We ran PET-OMat-S (machine-learned potential) on a substitutional platinum impurity at the iridium site (PtIr) in Al2Co5Ir (space group Amm2) (1 in 4) and found that its substitution energy is -0.4 eV.
We ran LDA on a substitutional zinc impurity at the gallium site (ZnGa) (12-fold site) in Ga5PtCa (space group P4/mmm) (1 in 20) (remark: doubtful: it includes the strain energy of another functional's geometry) and found that its substitution energy is 0.2 eV.
We ran HSE06 on Mo substituting for W in V6WGe (space group Pm-3) (1 in 4) and found that its substitution energy is 0.0 eV.
When Te substituting for I in Sr2OI2 (space group Ibam) (1 in 12) is calculated with HSE06, the substitution energy is 2.1 eV.
We ran mBEEF on a substitutional nickel impurity at the iron site (NiFe) in FeSc3Si3 (space group C2/m) (1 in 6) (remark: doubtful: it includes the strain energy of another functional's geometry) and found that its substitution energy is -0.8 eV.
We ran HSE06 on a substitutional ruthenium impurity at the rhodium site (RuRh) in C15 Rh2Lu (1 in 16) (remark: doubtful: it includes the strain energy of another functional's geometry) and found that its substitution energy is 0.8 eV.
We ran LDA on As substituting for O (next to 1 W) in wolframite-type MgWO4 (space group P2/c) (1 in 16) (remark: doubtful: it includes the strain energy of another functional's geometry) and found that its substitution energy is 8.1 eV.
When a substitutional arsenic impurity at the selenium site (AsSe) (site 2 of 2) in Se2S (space group P2_1) (1 in 24) is calculated with LDA (remark: doubtful: it includes the strain energy of another functional's geometry), the substitution energy is 0.8 eV.
We ran PBEsol on a substitutional yttrium impurity at the lanthanum site (YLa) in orthorhombic perovskite lanthanum gallate (1 in 8) and found that its substitution energy is 0.1 eV.
When a substitutional nickel impurity at the copper site (NiCu) in InCu2Mg (space group P6_3/mmc) (1 in 12) is calculated with HSE06, the substitution energy is -0.1 eV.
We ran r2SCAN on a substitutional germanium impurity at the antimony site (GeSb) in Ga2SbS4 (space group I4/m) (1 in 4) and found that its substitution energy is 0.2 eV.
We ran PBEsol on a substitutional silver impurity at the silicon site (AgSi) in Co3Si (space group P6_3/mmc) (1 in 6) and found that its substitution energy is 3.8 eV.
We ran HSE06+D3(BJ) on a substitutional sulfur impurity at the selenium site (SSe) (3-fold site) in Sb8Se3 (space group C2/m) (1 in 9) and found that its substitution energy is 0.0 eV.
When a substitutional lead impurity at the indium site (PbIn) (site 3 of 4) in In4NP2As (space group P1) (1 in 16) is calculated with HSE06 (remark: doubtful: it includes the strain energy of another functional's geometry), the substitution energy is 1.1 eV.
When a substitutional zinc impurity at the palladium site (ZnPd) in Pd12W (space group Im-3) (1 in 24) is calculated with PET-OMat-S (machine-learned potential), the substitution energy is -1.0 eV.
We ran r2SCAN on a substitutional cadmium impurity at the bismuth site (CdBi) in bismuth platinate pyrochlore (1 in 8) and found that its substitution energy is -0.4 eV.
When a substitutional gallium impurity at the aluminum site (GaAl) (5-fold site) in Al3LaSi (space group I4mm) (1 in 15) is calculated with vdW-DF3-opt2 (remark: doubtful: it includes the strain energy of another functional's geometry), the substitution energy is -0.3 eV.
We ran r²SCAN+rVV10 on a substitutional rhodium impurity at the lead site (RhPb) in pyrite-type lead dioxide (1 in 8) and found that its substitution energy is 1.0 eV.
We ran MACE-MPA-0 (machine-learned potential) on Nb substituting for W (site 1 of 3) in TaW3S5Se3 (space group P3m1) (1 in 9) (remark: doubtful: it includes the strain energy of another functional's geometry) and found that its substitution energy is -0.8 eV.
When a K atom occupying a Rb lattice site in RbCuO₂ (space group C2/c, #15) (1-in-8 replacement) is calculated with PBEsol, the substitution energy is 0.0 eV.
When a substitutional indium impurity at the gallium site (InGa) in Ga2Ag2SSe3 (space group C2) (1 in 8) is calculated with optB88-vdW (remark: doubtful: it includes the strain energy of another functional's geometry), the substitution energy is 0.3 eV.
We ran r²SCAN+rVV10 on a substitutional bismuth impurity at the tin site (BiSn) in SnHfCd2O6 (space group R3) (1 in 4) (remark: doubtful: it includes the strain energy of another functional's geometry) and found that its substitution energy is 3.3 eV.
We ran r2SCAN on a substitutional iron impurity at the cobalt site (FeCo) (site 2 of 2) in Co4Zr3Hf3Si6 (space group Amm2) (1 in 12) and found that its substitution energy is 0.6 eV.
We ran LDA on a substitutional zinc impurity at the magnesium site (ZnMg) (next to 4 Pt and 4 Rh) in Pt2RhMg3 (space group P-3m1) (1 in 24) (remark: doubtful: it includes the strain energy of another functional's geometry) and found that its substitution energy is 0.4 eV.
We ran r2SCAN on a substitutional germanium impurity at the titanium site (GeTi) (next to 10 Pd and 4 Ti) in Pd5Ti3 (space group P4/mmm) (1 in 12) and found that its substitution energy is 1.1 eV.
We ran HSE06 on Au substituting for Pt (next to 8 Al, 2 Cu and 1 Pt) in Pt2NiCuAl6 (space group Cm) (1 in 6) and found that its substitution energy is 2.1 eV.
When Br substituting for C in V2GaC (space group P63/mmc) (1 in 8) is calculated with PET-MAD-S 1.6 (machine-learned potential), the substitution energy is 5.2 eV.
We ran AM05 on a substitutional cadmium impurity at the gallium site (CdGa) in SnGaMg5 (space group P4/mmm) (1 in 8) (remark: doubtful: it includes the strain energy of another functional's geometry) and found that its substitution energy is 0.3 eV.
We ran PET-OMat-S (machine-learned potential) on Li substituting for Ag in Ag3Sn (space group Pm-3m) (1 in 24) and found that its substitution energy is -0.8 eV.
We ran TM on a substitutional lanthanum impurity at the molybdenum site (LaMo) (site 1 of 2) in molybdenum mononitride (space group P6_3/mmc) (1 in 16) (remark: doubtful: it includes the strain energy of another functional's geometry) and found that its substitution energy is 0.9 eV.
We ran HSE06 on a substitutional aluminum impurity at the tin site (Al_Sn) in Sn2V5Ti (space group P-4m2) (1 in 8) and found that its substitution energy is -0.2 eV.
When a substitutional lead impurity at the strontium site (PbSr) in BiAuSr2O6 (space group C2/m) (1 in 10) is calculated with PET-OMat-S (machine-learned potential), the substitution energy is 3.9 eV.